Simulation summary

- strontium rhodium oxide SrRh₂O₄ (Pmmn): r2SCAN meta-GGA shear modulus 51.9 GPa, Young's modulus 138 GPa, Poisson ratio 0.33, density 6.33 g/cm³, hydrostatic bulk modulus 135 GPa, universal anisotropy index 1.0
- Sn3As2S6 (P-3): r2SCAN+rVV10 shear modulus 12.4 GPa, Young's modulus 33.4 GPa, Poisson ratio 0.35, density 4.23 g/cm³, hydrostatic bulk modulus 37.1 GPa, universal anisotropy index 3.9
- intermetallic HfBi₂ (Pnnm): r2SCAN+rVV10 shear modulus 43.1 GPa, Young's modulus 110 GPa, Poisson ratio 0.27, density 12.5 g/cm³, hydrostatic bulk modulus 79.3 GPa, universal anisotropy index 0.20
- intermetallic LaRh₂Sn (P6₃/mmc): r2SCAN meta-GGA shear modulus 32.6 GPa, Young's modulus 87.3 GPa, Poisson ratio 0.34, density 9.10 g/cm³, hydrostatic bulk modulus 89.2 GPa, universal anisotropy index 0.23
- BaCu₂(AsO₄)₂ (P1̄): r2SCAN meta-GGA shear modulus 27.3 GPa, Young's modulus 69.7 GPa, Poisson ratio 0.28, density 4.68 g/cm³, hydrostatic bulk modulus 45.8 GPa, universal anisotropy index 2.9
- intermetallic Sc₂RhIn (P4/mmm): r2SCAN meta-GGA shear modulus 37.2 GPa, Young's modulus 98.7 GPa, Poisson ratio 0.33, density 6.52 g/cm³, hydrostatic bulk modulus 93.9 GPa, universal anisotropy index 1.3
- Rb2MnF6 (P63mc): r2SCAN+U shear modulus 12.5 GPa, Young's modulus 32.3 GPa, Poisson ratio 0.29, density 3.89 g/cm³, hydrostatic bulk modulus 25.5 GPa, universal anisotropy index 0.02; vs measured: density = 3.98 g/cm³ (hexagonal, K2MnF6 type, X-ray density)
- intermetallic La₂AuZn₂ (C2/m): r2SCAN meta-GGA shear modulus 18.3 GPa, Young's modulus 49.3 GPa, Poisson ratio 0.35, density 8.10 g/cm³, hydrostatic bulk modulus 52.1 GPa, universal anisotropy index 0.56
- HoNiGe2 (Cmcm): r2SCAN meta-GGA shear modulus 43.6 GPa, Young's modulus 116 GPa, Poisson ratio 0.33, density 8.84 g/cm³, hydrostatic bulk modulus 111 GPa, universal anisotropy index 0.58
- zirconium nickel silicide Zr₄NiSi (I422): r2SCAN meta-GGA shear modulus 33.9 GPa, Young's modulus 93.1 GPa, Poisson ratio 0.37, density 6.61 g/cm³, hydrostatic bulk modulus 120 GPa, universal anisotropy index 1.3
- intermetallic La₃IrPt₂Zn₃ (P6̄2m): r2SCAN meta-GGA shear modulus 28.7 GPa, Young's modulus 77.9 GPa, Poisson ratio 0.36, density 10.2 g/cm³, hydrostatic bulk modulus 89.0 GPa, universal anisotropy index 0.38
- Hf3NiRhPdAl3 (P-6): r2SCAN meta-GGA shear modulus 74.0 GPa, Young's modulus 192 GPa, Poisson ratio 0.30, density 9.88 g/cm³, hydrostatic bulk modulus 159 GPa, universal anisotropy index 0.67
- lithium protactinium selenide Li₃PaSe₄ (P2/c): r2SCAN meta-GGA shear modulus 18.3 GPa, Young's modulus 46.7 GPa, Poisson ratio 0.28, density 5.30 g/cm³, hydrostatic bulk modulus 34.5 GPa, universal anisotropy index 0.23
- intermetallic Sc₃Au₂Al (P4/mmm): r2SCAN meta-GGA shear modulus 39.5 GPa, Young's modulus 105 GPa, Poisson ratio 0.33, density 7.93 g/cm³, hydrostatic bulk modulus 101 GPa, universal anisotropy index 1.1
- MnPd10 (C2/m): r2SCAN meta-GGA shear modulus 62.0 GPa, Young's modulus 166 GPa, Poisson ratio 0.34, density 11.3 g/cm³, hydrostatic bulk modulus 176 GPa, universal anisotropy index 0.93
- barium silicide Ba₅Si (C2/m): r2SCAN meta-GGA shear modulus 6.5 GPa, Young's modulus 16.0 GPa, Poisson ratio 0.24, density 3.60 g/cm³, hydrostatic bulk modulus 9.6 GPa, universal anisotropy index 1.1
- Cs2Sn2O3 (Pnma): r2SCAN+rVV10 shear modulus 10.7 GPa, Young's modulus 26.6 GPa, Poisson ratio 0.24, density 4.99 g/cm³, hydrostatic bulk modulus 13.9 GPa, universal anisotropy index 4.6; vs measured: density = 4.84 g/cm³ (orthorhombic)
- intermetallic Y₂PtAu₃Al₄ (P4̄m2): r2SCAN meta-GGA shear modulus 39.5 GPa, Young's modulus 107 GPa, Poisson ratio 0.35, density 9.29 g/cm³, hydrostatic bulk modulus 117 GPa, universal anisotropy index 0.22
- ThPtAl (P-62m): r2SCAN meta-GGA shear modulus 51.1 GPa, Young's modulus 135 GPa, Poisson ratio 0.32, density 11.8 g/cm³, hydrostatic bulk modulus 125 GPa, universal anisotropy index 0.24
- barium bismuth oxide Ba₈Bi₄O₁₇ (P1): r2SCAN meta-GGA shear modulus 32.5 GPa, Young's modulus 85.7 GPa, Poisson ratio 0.32, density 6.91 g/cm³, hydrostatic bulk modulus 76.4 GPa, universal anisotropy index 0.30
- calcium nickel oxide Ca₂Ni₃O₈ (C2/m): r2SCAN+U shear modulus 60.9 GPa, Young's modulus 161 GPa, Poisson ratio 0.32, density 4.44 g/cm³, hydrostatic bulk modulus 146 GPa, universal anisotropy index 0.76
- BaSrAu2Bi2 (P-3m1): r2SCAN+rVV10 shear modulus 26.5 GPa, Young's modulus 67.2 GPa, Poisson ratio 0.27, density 9.36 g/cm³, hydrostatic bulk modulus 43.4 GPa, universal anisotropy index 0.66
- barium iridium gold germanide Ba₂IrAuGe (P4/nmm): r2SCAN meta-GGA shear modulus 12.7 GPa, Young's modulus 34.1 GPa, Poisson ratio 0.34, density 7.86 g/cm³, hydrostatic bulk modulus 29.7 GPa, universal anisotropy index 9.6
- Ca4Ni4Ge3 (Cmcm): r2SCAN meta-GGA shear modulus 33.4 GPa, Young's modulus 87.3 GPa, Poisson ratio 0.30, density 4.82 g/cm³, hydrostatic bulk modulus 73.4 GPa, universal anisotropy index 0.85
- CoFeRhS4 (P4122): r2SCAN meta-GGA shear modulus 43.8 GPa, Young's modulus 112 GPa, Poisson ratio 0.28, density 4.83 g/cm³, hydrostatic bulk modulus 86.3 GPa, universal anisotropy index 0.01
- Cu2ZnSiTeS3 (Cm): r2SCAN meta-GGA shear modulus 34.3 GPa, Young's modulus 89.6 GPa, Poisson ratio 0.30, density 4.65 g/cm³, hydrostatic bulk modulus 76.3 GPa, universal anisotropy index 0.82
- Rb₅BrCl₄ (C2/m): r2SCAN+rVV10 shear modulus 8.4 GPa, Young's modulus 21.8 GPa, Poisson ratio 0.30, density 2.99 g/cm³, hydrostatic bulk modulus 17.9 GPa, universal anisotropy index 3.7
- MgPdPt2 (P4/mmm): r2SCAN meta-GGA shear modulus 64.2 GPa, Young's modulus 172 GPa, Poisson ratio 0.34, density 14.3 g/cm³, hydrostatic bulk modulus 182 GPa, universal anisotropy index 0.77
- Y₃Sb₂S (P3̄m1): r2SCAN+rVV10 shear modulus 46.6 GPa, Young's modulus 115 GPa, Poisson ratio 0.24, density 5.66 g/cm³, hydrostatic bulk modulus 74.0 GPa, universal anisotropy index 0.97
- intermetallic Y₂PtSn (P2₁/m): r2SCAN meta-GGA shear modulus 39.3 GPa, Young's modulus 102 GPa, Poisson ratio 0.29, density 8.13 g/cm³, hydrostatic bulk modulus 79.6 GPa, universal anisotropy index 1.5
- Zr₃GeCN (P3̄m1): r2SCAN meta-GGA shear modulus 102 GPa, Young's modulus 258 GPa, Poisson ratio 0.26, density 6.89 g/cm³, hydrostatic bulk modulus 181 GPa, universal anisotropy index 0.18
- intermetallic LiCu₂Sn (P6₃/mmc): r2SCAN meta-GGA shear modulus 50.5 GPa, Young's modulus 127 GPa, Poisson ratio 0.25, density 7.00 g/cm³, hydrostatic bulk modulus 82.6 GPa, universal anisotropy index 0.60